Computed values

Au$_{2}$PtY$_{3}$ [P4/mmm] was studied in r2SCAN, where its energy of formation equals -1.0 eV per atom.